Calculated properties

Calculations on a N dopant on an O site (NO) in beta-gallia (1×10²⁰ cm⁻³ defects in charge state -1 on the threefold O site adjoining two tetrahedrally coordinated Ga, excluding scattering by free carriers) with r2SCAN + T-matrix and Boltzmann transport (remark: this method missed its lab check on dopants that give free carriers; the defect's scattering is probably a little low) yield a mean phonon-defect scattering rate τ⁻¹ at a frequency of 1.5 THz of 0.21 ns⁻¹, a mean phonon-defect scattering rate τ⁻¹ at a frequency of 2 THz of 1.0 ns⁻¹, a mean phonon-defect scattering rate τ⁻¹ at a frequency of 3 THz of 3.6 ns⁻¹, a mean phonon-defect scattering rate τ⁻¹ at a frequency of 4 THz of 18 ns⁻¹ and a mean phonon-defect scattering rate τ⁻¹ at a frequency of 6 THz of 31 ns⁻¹.

With PBEsol (partly with r2SCAN force constants) + T-matrix and Boltzmann transport, we obtain for interstitial Al (Al_i) in diamond (carbon) (-1 charge state, 1 × 10²⁰ defects per cm³, excluding phonon scattering by free carriers) (remark: the same calculation in r2SCAN missed its lab check on dopants that give free carriers; from a small supercell, whose images affect the defect strongly) a mean phonon-defect scattering rate τ⁻¹ at a frequency of 4 THz of 1.2 ns⁻¹, a mean phonon-defect scattering rate τ⁻¹ at a frequency of 6 THz of 8.1 ns⁻¹, a mean phonon-defect scattering rate τ⁻¹ at a frequency of 8 THz of 53 ns⁻¹, a mean phonon-defect scattering rate τ⁻¹ at a frequency of 12 THz of 320 ns⁻¹, a mean phonon-defect scattering rate τ⁻¹ at a frequency of 16 THz of 240 ns⁻¹ and a mean phonon-defect scattering rate τ⁻¹ at a frequency of 24 THz of 220 ns⁻¹.

Calculations on a Pt dopant on a Mg site (PtMg) in B1 magnesia (+2 charge state, 1 × 10²⁰ defects per cm³, excluding phonon scattering by free carriers) with r2SCAN + T-matrix and Boltzmann transport (remark: this method missed its lab check on dopants that give free carriers; the defect's scattering is probably a little low) yield a mean phonon-defect scattering rate τ⁻¹ at a frequency of 2 THz of 5.8 ns⁻¹, a mean phonon-defect scattering rate τ⁻¹ at a frequency of 3 THz of 52 ns⁻¹, a mean phonon-defect scattering rate τ⁻¹ at a frequency of 4 THz of 310 ns⁻¹, a mean phonon-defect scattering rate τ⁻¹ at a frequency of 6 THz of 150 ns⁻¹, a mean phonon-defect scattering rate τ⁻¹ at a frequency of 8 THz of 78 ns⁻¹ and a mean phonon-defect scattering rate τ⁻¹ at a frequency of 12 THz of 160 ns⁻¹.

Calculations on a C dopant on a N site (CN) in β-trisilicon tetranitride (N Wyckoff position 2c (on the triad axis), defect charge: 0, unpaired electrons: 1, 1E20 defects/cc) with HSE06 (partly with r2SCAN force constants) + T-matrix and Boltzmann transport (remark: the same calculation in r2SCAN missed its lab check; leaves out scattering by the defect's spin or reorientation; this method makes the pure crystal's conductivity far too high) yield a mean phonon-defect scattering rate τ⁻¹ at a frequency of 2 THz of 0.099 ns⁻¹, a mean phonon-defect scattering rate τ⁻¹ at a frequency of 3 THz of 1.1 ns⁻¹, a mean phonon-defect scattering rate τ⁻¹ at a frequency of 4 THz of 1.7 ns⁻¹, a mean phonon-defect scattering rate τ⁻¹ at a frequency of 6 THz of 21 ns⁻¹, a mean phonon-defect scattering rate τ⁻¹ at a frequency of 8 THz of 25 ns⁻¹ and a mean phonon-defect scattering rate τ⁻¹ at a frequency of 12 THz of 17 ns⁻¹.

Calculations on a Cd dopant on a Si site (CdSi) in 3C-carborundum (F-43m, cubic) (charge state +1, 3 unpaired electrons, free-carrier scattering neglected, defect concentration 1 × 10²⁰ cm⁻³) with r2SCAN + T-matrix and Boltzmann transport (remark: this method missed its lab check on dopants that give free carriers; the defect's scattering is probably a little low; leaves out scattering by the defect's spin or reorientation) yield a mean phonon-defect scattering rate τ⁻¹ at a frequency of 2 THz of 1.5 ns⁻¹, a mean phonon-defect scattering rate τ⁻¹ at a frequency of 3 THz of 32 ns⁻¹, a mean phonon-defect scattering rate τ⁻¹ at a frequency of 4 THz of 670 ns⁻¹, a mean phonon-defect scattering rate τ⁻¹ at a frequency of 6 THz of 53 ns⁻¹, a mean phonon-defect scattering rate τ⁻¹ at a frequency of 8 THz of 84 ns⁻¹ and a mean phonon-defect scattering rate τ⁻¹ at a frequency of 12 THz of 100 ns⁻¹.

Calculations on Cd on Al's site in α-Al2O3 (R-3c) (charge -1, no free-carrier scattering, 1e20 defects/cm³) with HSE06 (partly with r2SCAN force constants) + T-matrix and Boltzmann transport (remark: the same calculation in r2SCAN missed its lab check on dopants that give free carriers; the defect's scattering is probably a little low) yield a mean phonon-defect scattering rate τ⁻¹ at a frequency of 2 THz of 2.0 ns⁻¹, a mean phonon-defect scattering rate τ⁻¹ at a frequency of 3 THz of 56 ns⁻¹, a mean phonon-defect scattering rate τ⁻¹ at a frequency of 4 THz of 250 ns⁻¹, a mean phonon-defect scattering rate τ⁻¹ at a frequency of 6 THz of 92 ns⁻¹, a mean phonon-defect scattering rate τ⁻¹ at a frequency of 8 THz of 100 ns⁻¹ and a mean phonon-defect scattering rate τ⁻¹ at a frequency of 12 THz of 160 ns⁻¹.

With PBEsol (partly with r2SCAN force constants) + T-matrix and Boltzmann transport, we obtain for interstitial Mg (Mg_i) in 2H-aluminium nitride (+2 charge state, 1 × 10²⁰ defects per cm³, excluding phonon scattering by free carriers) (remark: the same calculation in r2SCAN missed its lab check on dopants that give free carriers; the defect's scattering is probably a little low) a mean phonon-defect scattering rate τ⁻¹ at a frequency of 2 THz of 0.40 ns⁻¹, a mean phonon-defect scattering rate τ⁻¹ at a frequency of 3 THz of 2.4 ns⁻¹, a mean phonon-defect scattering rate τ⁻¹ at a frequency of 4 THz of 9.2 ns⁻¹, a mean phonon-defect scattering rate τ⁻¹ at a frequency of 6 THz of 130 ns⁻¹, a mean phonon-defect scattering rate τ⁻¹ at a frequency of 8 THz of 160 ns⁻¹ and a mean phonon-defect scattering rate τ⁻¹ at a frequency of 12 THz of 200 ns⁻¹.

With r2SCAN + T-matrix and Boltzmann transport, we obtain for a H dopant on an As site (HAs) in zincblende gallium(III) arsenide (1×10²⁰ cm⁻³ neutral defects, hydrogen relaxed off-site into a vacancy–interstitial-like configuration) (remark: this method missed its lab check; rough, as an atom is too loosely held to be harmonic) a mean phonon-defect scattering rate τ⁻¹ at a frequency of 0.5 THz of 0.75 ns⁻¹, a mean phonon-defect scattering rate τ⁻¹ at a frequency of 1 THz of 31 ns⁻¹, a mean phonon-defect scattering rate τ⁻¹ at a frequency of 1.5 THz of 140 ns⁻¹, a mean phonon-defect scattering rate τ⁻¹ at a frequency of 2 THz of 91 ns⁻¹, a mean phonon-defect scattering rate τ⁻¹ at a frequency of 3 THz of 92 ns⁻¹ and a mean phonon-defect scattering rate τ⁻¹ at a frequency of 4 THz of 180 ns⁻¹.